Calculated properties

| Crystal | Space group | Case | Theory | Remark | Result |
|---|---|---|---|---|---|
| WMoTe4 | P21/m | - | optB88-vdW | doubtful: it includes the strain energy of another functional's geometry | ΔE_f -0.1 eV per atom |
| Ag1 Lu1 O1 S1 | I4̄m2 | - | PBE | - | density 7.765 g/cm^3; lattice parameter along the a axis 5.146 Å; mean first-shell distance ⟨R⟩ for the Lu site 2.515 Å |
| aluminum tin oxide Al₂SnO₅ | Cmcm | - | PBEsol | - | effective mass of electrons 0.38 m0 |
| Al1 In1 P1 Sb1 | Pmm2 | 2 GPa | PET-OMat-S (machine-learned potential) | - | volume per atom 22 Å3/atom |